First-principles data

Formula; Space group; System; Theory; Result
Zr5BN4; C2/m; -; r2SCAN; "mass density 6.92 g/cm^3; energy relative to the most stable decomposition products 32 meV atom⁻¹; cohesive energy Ec 7.08 eV per atom; N(EF) 0.25 per eV per atom"
AcNi2; Fd-3m; -; r2SCAN; "mass density 10.71 g/cm^3; energy relative to the most stable decomposition products 140 meV atom⁻¹; cohesive energy Ec 4.35 eV per atom; N(EF) 0.39 per eV per atom"
Sr4Ca3Co4Sn(PO4)8; P1; -; r2SCAN+U; "mass density 3.99 g/cm^3; energy relative to the most stable decomposition products 35 meV atom⁻¹"
TcIr; P-6m2; -; r2SCAN; "mass density 17.10 g/cm^3; energy relative to the most stable decomposition products 93 meV atom⁻¹; cohesive energy Ec 6.91 eV per atom; N(EF) 0.71 per eV per atom"
Zr₃₆Pb₁₂O₁₁N; #10; without spin polarization; r2SCAN; "mass density 8.83 g/cm^3; cohesive energy Ec 5.81 eV per atom; N(EF) 0.69 per eV per atom"
Sn3SbSe6; P21/m; -; r2SCAN+rVV10; "mass density 5.83 g/cm^3; energy relative to the most stable decomposition products 41 meV atom⁻¹; cohesive energy Ec 3.31 eV per atom; N(EF) 0.26 per eV per atom"
Sm8Pd7Sb17; I-4m2; no spin; r2SCAN; "mass density 8.52 g/cm^3; N(EF) 0.374 per eV per atom"
K₃GdI₆; #14; -; r2SCAN+rVV10; "mass density 4.03 g/cm^3; energy relative to the most stable decomposition products 13 meV atom⁻¹; cohesive energy Ec 3.24 eV per atom"
Zr₂AuSb₃; #115; -; r2SCAN+rVV10; "mass density 8.05 g/cm^3; energy relative to the most stable decomposition products 256 meV atom⁻¹; cohesive energy Ec 4.43 eV per atom; N(EF) 0.35 per eV per atom"
TaMnB3; Cmcm; no spin; r2SCAN; "mass density 10.24 g/cm^3; cohesive energy Ec 6.48 eV per atom; N(EF) 0.361 per eV per atom"
NaDyO2; C2/c; -; r2SCAN; "mass density 6.66 g/cm^3; energy relative to the most stable decomposition products -122 meV atom⁻¹"
MgCoNi; #74; -; r2SCAN; "mass density 5.98 g/cm^3; energy relative to the most stable decomposition products 28 meV atom⁻¹; cohesive energy Ec 3.75 eV per atom; N(EF) 0.52 per eV per atom"
Ag₃SiTe₄; #121; -; r2SCAN; "mass density 5.86 g/cm^3; energy relative to the most stable decomposition products 17 meV atom⁻¹; cohesive energy Ec 2.88 eV per atom; N(EF) 0.79 per eV per atom"
HfZr₄N₄; #87; -; PBEsol; "mass density 8.48 g/cm^3; energy relative to the most stable decomposition products 14 meV atom⁻¹; N(EF) 0.50 per eV per atom"
HfPd5Si; P4/mmm; -; r2SCAN; "mass density 11.28 g/cm^3; energy relative to the most stable decomposition products -23 meV atom⁻¹; cohesive energy Ec 5.32 eV per atom; N(EF) 0.20 per eV per atom"
Ag2InGaTe4; I-4; -; r2SCAN+rVV10; "mass density 5.94 g/cm^3; energy relative to the most stable decomposition products 1 meV atom⁻¹; cohesive energy Ec 3.05 eV per atom"